DFT results

tetragonal Mg2NiAu4 (I4/mmm), neutral missing nickel atom (V_Ni), 28-atom cell, from the pure elements by DFT-r2SCAN -> formation enthalpy 0.97 eV
cubic Ti3In (Fm-3m), neutral titanium on the indium site (Ti_In), 32-atom cell, Ti-rich by PET-OMat-S (machine-learned potential) -> formation enthalpy 0.11 eV
monoclinic In2GaP3 (P2_1), neutral missing phosphorus atom (V_P) (next to 1 Ga and 3 In), 24-atom cell, from the pure elements by PET-OMat-S+D3(BJ) (machine-learned potential) -> formation enthalpy 2.23 eV
tetragonal Mg3AgCu2 (P4/mmm), neutral carbon at an interstitial site (C_i), 24-atom cell, from the pure elements by optB88-vdW (remark: doubtful: it includes the strain energy of another functional's geometry) -> formation enthalpy 1.62 eV